formula  symmetry  theory  remark  E_mix (ref. PuOF and PuSF, both P4/nmm) [meV/atom]
Pu4SO3F4  I-42m  DFT-PBEsol  doubtful: the cell and its end members may not have kept one structure  93.39